Within r2SCAN meta-GGA, SnP2O7 (space group #14) is found to have a mean atoms-in-molecules (AIM) charge on Sn of 2.79 e, a mean atoms-in-molecules (AIM) charge on P of 3.92 e and a mean atoms-in-molecules (AIM) charge on O of -1.52 e.

Within r2SCAN+rVV10, C30H24Cl6N4O8Zn2 (space group #2) is found to have a mean atoms-in-molecules (AIM) charge on N of -1.33 e, a mean atoms-in-molecules (AIM) charge on H of 0.08 e, a mean atoms-in-molecules (AIM) charge on Zn of 1.39 e, a mean atoms-in-molecules (AIM) charge on C of 0.40 e, a mean atoms-in-molecules (AIM) charge on O of -1.26 e and a mean atoms-in-molecules (AIM) charge on Cl of -0.24 e.

PtNa4O4 (space group #12) was studied in r2SCAN meta-GGA, where its mean atoms-in-molecules (AIM) charge on Na equals 0.86 e, its mean atoms-in-molecules (AIM) charge on Pt equals 1.12 e and its mean atoms-in-molecules (AIM) charge on O equals -1.14 e.

Within r2SCAN+rVV10, C9H7BrCl3N3 (space group #4) is found to have a mean atoms-in-molecules (AIM) charge on C of 0.33 e, a mean atoms-in-molecules (AIM) charge on H of 0.06 e, a mean atoms-in-molecules (AIM) charge on N of -0.96 e, a mean atoms-in-molecules (AIM) charge on Br of -0.03 e and a mean atoms-in-molecules (AIM) charge on Cl of -0.15 e.

Ga4Au3MgY2 (space group #115) was studied in r2SCAN meta-GGA, where its mean atoms-in-molecules (AIM) charge on Y equals 1.76 e, its mean atoms-in-molecules (AIM) charge on Mg equals 1.55 e, its mean atoms-in-molecules (AIM) charge on Au equals -1.51 e and its mean atoms-in-molecules (AIM) charge on Ga equals -0.14 e.

Within r2SCAN meta-GGA, Ru2Tm2O7 (space group #227) is found to have a mean atoms-in-molecules (AIM) charge on Tm of 2.24 e, a mean atoms-in-molecules (AIM) charge on Ru of 1.90 e and a mean atoms-in-molecules (AIM) charge on O of -1.18 e.

Within r2SCAN meta-GGA, Co4CaGe6 (space group #121) is found to have a mean atoms-in-molecules (AIM) charge on Ca of 1.36 e, a mean atoms-in-molecules (AIM) charge on Co of -0.32 e and a mean atoms-in-molecules (AIM) charge on Ge of -0.01 e.

Within r2SCAN meta-GGA, Ni3Pr7 (space group #186) is found to have a mean atoms-in-molecules (AIM) charge on Pr of 0.71 e and a mean atoms-in-molecules (AIM) charge on Ni of -1.66 e.

Ca2LaNi2Pt7 (space group R-3m) was studied in r2SCAN meta-GGA, where its mean atoms-in-molecules (AIM) charge on Ca equals 1.42 e, its mean atoms-in-molecules (AIM) charge on La equals 1.70 e, its mean atoms-in-molecules (AIM) charge on Ni equals 0.15 e and its mean atoms-in-molecules (AIM) charge on Pt equals -0.69 e.

Within r2SCAN meta-GGA, CuPdSr2N (space group #123) is found to have a mean atoms-in-molecules (AIM) charge on Sr of 1.37 e, a mean atoms-in-molecules (AIM) charge on Pd of -1.33 e, a mean atoms-in-molecules (AIM) charge on Cu of 0.19 e and a mean atoms-in-molecules (AIM) charge on N of -1.61 e.

Within r2SCAN meta-GGA, Rh5WSc2B2 (space group #127) is found to have a mean atoms-in-molecules (AIM) charge on Sc of 1.66 e, a mean atoms-in-molecules (AIM) charge on W of 0.69 e, a mean atoms-in-molecules (AIM) charge on Rh of -0.75 e and a mean atoms-in-molecules (AIM) charge on B of -0.14 e.

Within r2SCAN meta-GGA, Ge2B2O5 (space group #1) is found to have a mean atoms-in-molecules (AIM) charge on Ge of 1.37 e, a mean atoms-in-molecules (AIM) charge on B of 2.43 e and a mean atoms-in-molecules (AIM) charge on O of -1.52 e.

Within r2SCAN+rVV10, C6H9BrINO (space group #14) is found to have a mean atoms-in-molecules (AIM) charge on C of 0.00 e, a mean atoms-in-molecules (AIM) charge on H of 0.33 e, a mean atoms-in-molecules (AIM) charge on O of -1.23 e, a mean atoms-in-molecules (AIM) charge on N of -1.21 e, a mean atoms-in-molecules (AIM) charge on I of 0.14 e and a mean atoms-in-molecules (AIM) charge on Br of -0.71 e.

V4Bi3LaO16 (space group #21) was studied in r2SCAN meta-GGA, where its mean atoms-in-molecules (AIM) charge on La equals 2.26 e, its mean atoms-in-molecules (AIM) charge on Bi equals 2.15 e, its mean atoms-in-molecules (AIM) charge on V equals 2.25 e and its mean atoms-in-molecules (AIM) charge on O equals -1.11 e.

Al7Ag4Ba3 (space group #12) was studied in r2SCAN meta-GGA, where its mean atoms-in-molecules (AIM) charge on Ba equals 1.21 e, its mean atoms-in-molecules (AIM) charge on Ag equals -1.46 e and its mean atoms-in-molecules (AIM) charge on Al equals 0.32 e.

Rb2NaYBr6 (space group P21/c) was studied in r2SCAN+rVV10, where its mean atoms-in-molecules (AIM) charge on Rb equals 0.86 e, its mean atoms-in-molecules (AIM) charge on Na equals 0.87 e, its mean atoms-in-molecules (AIM) charge on Y equals 2.09 e and its mean atoms-in-molecules (AIM) charge on Br equals -0.78 e.

AuF (space group #11) was studied in r2SCAN+rVV10, where its mean atoms-in-molecules (AIM) charge on Au equals 0.60 e and its mean atoms-in-molecules (AIM) charge on F equals -0.60 e.

Within r2SCAN meta-GGA, CsCl-type CdSr is found to have a mean atoms-in-molecules (AIM) charge on Sr of 1.26 e and a mean atoms-in-molecules (AIM) charge on Cd of -1.26 e.

MnCl6F2 (space group #12) was studied in r2SCAN+rVV10, where its mean atoms-in-molecules (AIM) charge on Mn equals 1.86 e, its mean atoms-in-molecules (AIM) charge on Cl equals -0.08 e and its mean atoms-in-molecules (AIM) charge on F equals -0.69 e.

perovskite OsNaO3 was studied in r2SCAN meta-GGA, where its mean atoms-in-molecules (AIM) charge on Na equals 0.89 e, its mean atoms-in-molecules (AIM) charge on Os equals 2.39 e and its mean atoms-in-molecules (AIM) charge on O equals -1.09 e.

PdTeI6 (space group #12) was studied in r2SCAN+rVV10, where its mean atoms-in-molecules (AIM) charge on Pd equals 0.21 e, its mean atoms-in-molecules (AIM) charge on Te equals 0.88 e and its mean atoms-in-molecules (AIM) charge on I equals -0.18 e.

Within r2SCAN+U, NiAg2F5 (space group #55) is found to have a mean atoms-in-molecules (AIM) charge on Ag of 1.05 e, a mean atoms-in-molecules (AIM) charge on Ni of 1.50 e and a mean atoms-in-molecules (AIM) charge on F of -0.72 e.

Within r2SCAN+U+rVV10, V2ICl5 (space group #1) is found to have a mean atoms-in-molecules (AIM) charge on V of 1.70 e, a mean atoms-in-molecules (AIM) charge on I of -0.38 e and a mean atoms-in-molecules (AIM) charge on Cl of -0.60 e.

Within r2SCAN+rVV10, C30H26Cu3N4O10 (space group #2) is found to have a mean atoms-in-molecules (AIM) charge on N of -0.85 e, a mean atoms-in-molecules (AIM) charge on H of 0.14 e, a mean atoms-in-molecules (AIM) charge on Cu of 1.20 e, a mean atoms-in-molecules (AIM) charge on C of 0.27 e and a mean atoms-in-molecules (AIM) charge on O of -1.19 e.

Within r2SCAN meta-GGA, SrBaSi4O4N4 (space group #1) is found to have a mean atoms-in-molecules (AIM) charge on Ba of 1.62 e, a mean atoms-in-molecules (AIM) charge on Sr of 1.66 e, a mean atoms-in-molecules (AIM) charge on Si of 3.23 e, a mean atoms-in-molecules (AIM) charge on O of -1.63 e and a mean atoms-in-molecules (AIM) charge on N of -2.42 e.

Within r2SCAN meta-GGA, La3Si2O8Cl (space group #15) is found to have a mean atoms-in-molecules (AIM) charge on La of 2.25 e, a mean atoms-in-molecules (AIM) charge on Si of 3.29 e, a mean atoms-in-molecules (AIM) charge on O of -1.57 e and a mean atoms-in-molecules (AIM) charge on Cl of -0.75 e.

Within r2SCAN+rVV10, C26H14F4I2N6 (space group #2) is found to have a mean atoms-in-molecules (AIM) charge on C of 0.17 e, a mean atoms-in-molecules (AIM) charge on H of 0.09 e, a mean atoms-in-molecules (AIM) charge on N of -0.58 e, a mean atoms-in-molecules (AIM) charge on I of 0.29 e and a mean atoms-in-molecules (AIM) charge on F of -0.69 e.

Rh3IrPt4 (space group C2/m) was studied in r2SCAN meta-GGA, where its mean atoms-in-molecules (AIM) charge on Rh equals 0.15 e, its mean atoms-in-molecules (AIM) charge on Ir equals 0.02 e and its mean atoms-in-molecules (AIM) charge on Pt equals -0.12 e.

Within r2SCAN meta-GGA, Hf6MnCo5 (space group Cmmm) is found to have a mean atoms-in-molecules (AIM) charge on Hf of 1.33 e, a mean atoms-in-molecules (AIM) charge on Mn of -1.26 e and a mean atoms-in-molecules (AIM) charge on Co of -1.35 e.

PtFe8Ta3 (space group #160) was studied in r2SCAN meta-GGA, where its mean atoms-in-molecules (AIM) charge on Ta equals 1.05 e, its mean atoms-in-molecules (AIM) charge on Fe equals -0.24 e and its mean atoms-in-molecules (AIM) charge on Pt equals -1.19 e.

Within r2SCAN+rVV10, Rb2K3NaCl6 (space group C2/m) is found to have a mean atoms-in-molecules (AIM) charge on Rb of 0.84 e, a mean atoms-in-molecules (AIM) charge on K of 0.85 e, a mean atoms-in-molecules (AIM) charge on Na of 0.90 e and a mean atoms-in-molecules (AIM) charge on Cl of -0.85 e.

Within r2SCAN+U, MoInMgO4 (space group #74) is found to have a mean atoms-in-molecules (AIM) charge on Mg of 1.75 e, a mean atoms-in-molecules (AIM) charge on In of 1.93 e, a mean atoms-in-molecules (AIM) charge on Mo of 1.91 e and a mean atoms-in-molecules (AIM) charge on O of -1.40 e.